First-principles data

crystal & symmetry & case & theory & remark & result \\
\hline
La,Ti-codoped polar orthorhombic (Pca2_1) HfO2 with La on 12.5% and Ti on 6.25% of the cation sites and compensating vacancies on 3.12% of the O sites & - & fully relaxed, one Hf26La4Ti2O62 SQS, lowest unconstrained polarization switching pathway found for 32 f.u. & DFT (PBEsol) & not checked against measurements; the polar phase is strongly distorted; its saddle is one of uniform reversal & ΔEsw (switching barrier) 17.2 meV per formula unit \\
non-crystalline In-Zn oxide of metal composition In:Zn = 1:1 & - & O atom (bonded to 3 In and 1 Zn at 2.12 to 2.32 Å), non-defective cell, melt-quench realization 4 & HSE06 on r2SCAN geometries & such values missed their lab check; a learned potential made the glass & C_Q(¹⁷O) 3.15 MHz \\
MoOBr adsorbed on the Si-terminated (10-11) surface of hexagonal MoSi2 & - & - & RPBE//rev-vdW-DF2 & the same calculation in rev-vdW-DF2 missed its lab check & adsorption energy, with more negative values meaning stronger binding -3.98 eV; formation energy ΔEf with respect to solid molybdenum and gaseous HBr, H2O and H2 -1.31 eV \\
P21/c monoclinic phase of HfO2 with Cr dopants at 6.25% of cation sites and charge-neutralizing O vacancies at 1.56% of sites & - & zero stress, one Hf30Cr2O63 special quasirandom structure (SQS) & r2SCAN+rVV10 & not checked against measurements & mean optical dielectric constant 4.60 \\
amorphous oxide with a metal composition of In:Ga:Zn = 3:1:1 & - & In atom (bonded to 6 O; to 7 O without the defect; 3.85 Å from the defect) at an O vacancy (charge +2; the missing O was bonded to 2 In and 1 Ga; nearest metals Ga at 1.9 Å, In at 2.2 Å, In at 2.2 Å, In at 3.4 Å and In at 3.8 Å) & HSE06 on r2SCAN geometries & such values missed their lab check, which had only other elements; a learned potential made the glass; includes a lasting rearrangement of the glass & ¹¹⁵In NQCC (C_Q) -378 MHz \\
a regular Al-O bond near the interface of Al2O3 on cation-terminated In0.5Ga0.5As(001) & - & 1.3 Å into the amorphous Al2O3 from interface 1, the upper cation-terminated (001) face of In0.5Ga0.5As against Al2O3, total charge 0, reaction: among the atoms of Al-O + H2, a step that breaks Ga-O, O-Al, O-Al and H-H and forms Ga-H, In-O and O-H & r2SCAN meta-GGA & one path at one site in one model; a more direct path may be much lower; not checked against measurements & transition-state energy relative to the isolated neutral site and gas-phase H2 2.24 eV \\
the gas-phase dissociative ionization e⁻ + RuFCl → RuCl + F⁺ + 2 e⁻ & - & - & r2SCAN-D4//ωB97X-D3(BJ) & not checked against measurements & thermochemical threshold at 0 K 22.65 eV \\
Zr2Si & No. 140 & jump of one host Zr atom into a neighboring Zr vacancy, hop length 3.17 Å, hop vector (0.18, 0.18, -0.5) in units of the lattice vectors a, b, c & PBEsol + a wind-force scattering model & the same calculation in r2SCAN missed its lab check; not relaxed in its magnetic state; its sign is often wrong in transition metals & K (= Z*w·ρ, j ∥ jump direction, negative along the electron flow) 481 uOhm cm \\
B_Al in RuAl(110) (Al/Ru-terminated, site depth 2.1 Å) & - & - & RPBE on rescaled rev-vdW-DF2 geometries & the same calculation in rev-vdW-DF2 missed its lab check on pure metals & energy change on replacing one aluminum atom with boron drawn from gaseous BH3 less 3/2 H2, the removed atom going to solid aluminum 1.03 eV; energy of segregation from the corresponding site 4.2 Å deep to this site (negative if favorable) -0.17 eV \\
amorphous In-Ga-Zn oxide (In:Ga:Zn = 1:1:4) & - & Zn atom (neighbours O at 1.89, 1.91 and 1.92 Å; nearest metal Zn at 2.85 Å; 2.32 Å from the defect) at an O vacancy (charge +2; the missing O was bonded to 1 In, 1 Ga and 1 Zn; nearest metals In at 2.2 Å, Zn at 2.3 Å, Ga at 2.8 Å, Zn at 3.1 Å and Zn at 3.4 Å) & LAK ΔSCF on r2SCAN geometries & not checked against measurements; a learned potential made the glass; without the cell's charged background, about 0.2 eV higher per unit of positive charge & core-electron binding energy shift ΔCEBE of Zn 2p from the Zn mean in the defect-free film 0.86 eV \\
TiN(100) (clean surface) & - & reaction [C4H11O3Si]* + Ru(tmm)(CO)3 → [C4H11O3Si]Ru(tmm)(CO)2* + CO (Ru(tmm)(CO)3 = tricarbonyl(trimethylenemethane)ruthenium) at a full inhibitor layer of butyltrihydroxysilane (bound by Si(nBu)(OH)3 → SiC4H11O3* + ½ H2; 5.6 per nm²), 1.78 nm² surface unit cell & optB88-vdW//r2SCAN+rVV10 & not checked against measurements; from a constrained structure, not a true saddle; its electronic state is in doubt & activation energy from the adsorbed state 8.30 eV \\
In-P bond oxidation in an aqueous medium with H2O2 as the oxidizing agent (InP represented by an InCl2(H2O)-PH2 cluster) & - & 3 additional explicit water molecules, 1 M etchant, stepwise oxidation & LC-ωPBE-D3(BJ)/SMD//B3LYP-D4 & this method missed its lab check; the metal has fewer neighbors than in many solids, so may react far more easily than its film; the metal may hold too few waters; ωB97M-V's barriers on metals are below measured ones & Gibbs free energy barrier at 25 °C (largest rise from the reactants or any preceding minimum) 126.0 kJ mol⁻¹; log10 of the Eyring rate constant per bond (s⁻¹) at 25 °C and 1 M etchant -9.3 \\
SiF2CH3* → CH3* + SiF2* on Ir(111) & - & - & harmonic transition-state theory on optB88-vdW//rev-vdW-DF2 & the same calculation in rev-vdW-DF2 missed its lab check on barriers & decadic logarithm of the forward rate coefficient in s⁻¹ at 200 °C 6.8; decadic logarithm of the forward rate coefficient in s⁻¹ at 300 °C 7.7; decadic logarithm of the forward rate coefficient in s⁻¹ at 400 °C 8.4; log10 of the backward rate constant in site⁻¹ s⁻¹ at 300 °C and unit coverages 5.5 \\
Al7BN8 & No. 8 & antimony on the boron site, ordered alloy & HSE06 hybrid DFT & this charge state isn't settled & nearest-neighbor Sb-N distance (charge state -4) 2.12 Å; distance of the Sb atom from the lattice site, charge -4 0.12 Å \\
β-Si3N4(0001) with 6.0 NH2 and 6.0 NH per nm² & - & etch step (*N)2(*NH)Si(CH3) + H2O(g) → (*N)2Si(CH3)(OH)···*NH2 (H2O adding across the Si-N back bond (to *NH)), 1.50 nm² cell & rev-vdW-DF2//r2SCAN+rVV10 & r2SCAN+rVV10 missed its lab check on barriers & activation barrier relative to the adsorbed reactants 2.05 eV; ETS (relative to separated reactants) 1.59 eV; backward barrier 0.48 eV \\
reaction Al(Me-amd)* → Al* + Me-amd* on Ru(10-15) & - & Me-amd: N,N'-dimethylacetamidinate & r2SCAN+rVV10//rev-vdW-DF2 & this method puts whole depositions too far uphill & energy of reaction with all species adsorbed separately -0.33 eV \\
one W atom on free-standing nanoporous graphene with a H-terminated one-ring pore (6 C atoms removed, 6 rim atoms each bonded to one H) & - & - & rev-vdW-DF2 on r2SCAN+rVV10 geometries & the same calculation in r2SCAN+rVV10 missed its lab check & energy of the transition state for crossing the sheet, with the free atom as zero -0.99 eV; transition-state energy for passing through the sheet, relative to an adatom on the pristine sheet -0.31 eV \\
gas-phase dissociative electron attachment e⁻ + CH2CHO → CH2=C=O⁻ + H & - & parent molecule: vinoxy radical & B2GP-PLYP-D3(BJ)//ωB97X-D3(BJ) & not checked against measurements & thermochemical threshold at 0 K 1.75 eV \\
rock-salt SnAs & No. 225 & - & RPBE & not checked against measurements & Fermi surface area (both spin channels included) 31.1 Å⁻²; average Fermi velocity 14.2 ×10⁵ m/s; electronic density of states at the Fermi energy, N(EF) 0.344 states/(eV atom) \\
Ce-doped m-HfO2 (P21/c), 6.25 cat% Ce & - & coherent with the (111) plane of the polar phase at -1% biaxial strain, in its own most stable orientation, one SQS supercell (Hf30Ce2O64) & r2SCAN+rVV10 & not checked against measurements; the monoclinic phase is strongly distorted & calculated band-gap energy (counting any defect levels) 2.6 eV \\
Si(001) channel with Al-doped HfO2/SiO2 as gate dielectric & - & O atom (bonded to 2 Si at 1.60 to 1.64 Å with an angle of 152°; 3.3 Å from the defect's centre; 1.0 Å into the amorphous SiO2 from the Si/SiO2 interface at the channel's upper face) at a Si dangling bond (backed by three Si) (charge 0; spin moment 1 μB; 0.7 Å into the Si from the Si/SiO2 interface at the channel's upper face) in a stack & r2SCAN ΔSCF on HSE06 geometries & atoms' shifts narrowly missed their lab check; one small model of the interface; the mean of any spin-split line & ΔBE of O 1s (reference: mean line inside the a-SiO2 on top of the channel, defect absent) -0.71 eV \\
C & Fd-3m & Pt on C's site, charge +1, 1 unpaired electron, no free-carrier scattering, 1e20 defects/cm³ & r2SCAN + T-matrix and Boltzmann transport & this method missed its lab check on dopants that give free carriers; leaves out scattering by the defect's spin or reorientation; rough, as its electronic state depends on the k-points; the force constants are rough & mean defect-induced phonon scattering rate at 4 THz 1500 ns⁻¹; mean defect-induced phonon scattering rate at 6 THz 76 ns⁻¹; mean defect-induced phonon scattering rate at 8 THz 58 ns⁻¹; mean defect-induced phonon scattering rate at 12 THz 130 ns⁻¹; mean defect-induced phonon scattering rate at 16 THz 160 ns⁻¹; mean defect-induced phonon scattering rate at 24 THz 120 ns⁻¹ \\
gas-phase reaction [SnEt2]2 → 2 SnEt2 & - & - & PBE0-D3(BJ) & - & dissociation enthalpy at 298 K 135.5 kJ mol⁻¹; entropy of reaction at 298 K and 1 bar 176 J/(mol K) \\
O interstitial in amorphous In-Ga-Zn-O (In:Ga:Zn = 2:1:1) & - & at a site where it rests at charge 0 as a peroxide ion, with O bonded to In at 2.25 Å, In at 2.38 Å, In at 2.43 Å, and O bonded to In at 2.27 Å, Ga at 2.34 Å, In at 2.47 Å & DD-PBE0 & a learned potential made the glass; not checked against measurements, and a related check on crystals missed; a single hole may be bound too weakly; one site in one model; includes a lasting rearrangement of the glass & effective U of the defect -0.48 eV \\